Q: What does the study of adsorption in HSE06 (starting from r²SCAN's structures) give for the (20-21) surface of CaNi6Ge4 [P-6m2]?
A: The hydrogen adsorption energy calculated with the HSE06 hybrid functional is -0.85 eV, the ΔE_ads(CO) at the HSE06 level is -2.069 eV and the difference in adsorption energy (H minus CO) at the HSE06 level is 1.22 eV.

Task: estimate the HSE06 with spin-orbit coupling where it matters, at 300 K result for Ca2Ta2O7 [Fd-3m].
Answer: n-type DOS effective mass m_d* at the HSE06 level 1.33 m_e

Q: What does DFT-r2SCAN give for triclinic Ge4PTa4 [P1, #1] (no spin)?
A: The volume is 16.5 Å³/atom.

Task: estimate the DFT-r2SCAN result for tetragonal Ga4Sb2SnTe [I-4, #82] (remark: no self-trapped carrier was found).
Answer: E_ST(h⁺) 0.00 eV

Q: What does DFT-r2SCAN give for orthorhombic CoNi (001) [Pmma, #51]?
A: The specific surface energy is 2.39 J m-2.

Q: What does DFT-r2SCAN give for monoclinic BiLu15O56Zr16 [C2, #5]?
A: The E_f is -3.60 eV/atom.

Q: What does r²SCAN+rVV10 give for tetragonal Cs2SnTe4Zn [I-42m, #121]?
A: The density is 5.31 g cm⁻³, the formation energy with respect to competing phases is -6 meV per atom and the cohesive energy E_c is 2.89 eV/atom.

Q: What does r²SCAN+rVV10 give for orthorhombic Bi4Cu4Se9 [Pnma, #62]?
A: The volume is 23.9 Å³/atom.

Q: What does r²SCAN+rVV10 give for chalcopyrite AgAlSe2 (102) [I-42d, #122]?
A: The specific surface energy is 0.59 J m-2.

Q: What does r²SCAN+rVV10 give for orthorhombic GeRhZr [Pnma, #62]?
A: The volume is 16.6 Å³/atom.

Task: estimate the DFT-HSE06 result for TiBe8Si7As4P12 [P1].
Answer: volume 17.3 Å³/atom

Task: estimate the DFT-r2SCAN result for monoclinic Al7B16Bi8NiO48 [C2, #5].
Answer: E_f -2.37 eV/atom

Q: What does DFT-r2SCAN give for the neutral nitrogen vacancy in hexagonal GeNV2 [P63/mmc, #194]?
A: The M_tot(with vacancy) − M_tot(pristine) is 0.00 μB.

Task: estimate the DFT-r2SCAN result for Er3CuGe3 [C2/m] (remark: 4f moments left out).
Answer: magnetization M 0.00 μB/atom

Q: What does r²SCAN+rVV10 give for orthorhombic BaGa2Se2Te2 [Cccm, #66]?
A: The hydrogenic donor binding energy is 50.6 meV, the donor Bohr radius is 14.1 Å and the total (electronic + ionic) dielectric constant ε_0 for screening of a point charge is 10.3.

Task: estimate the DFT-HSE06 result for TiMoN2 [P-6m2].
Answer: density 7.49 g cm⁻³